Hf2ZrTi3Ge2Si (space group No. 38) / DFT (PBEsol) / formation enthalpy -0.8 eV/atom